Simulation summary

HfTaS2Se2 [P-3m1] was studied in rVV10, where its bulk modulus B equals 41 GPa.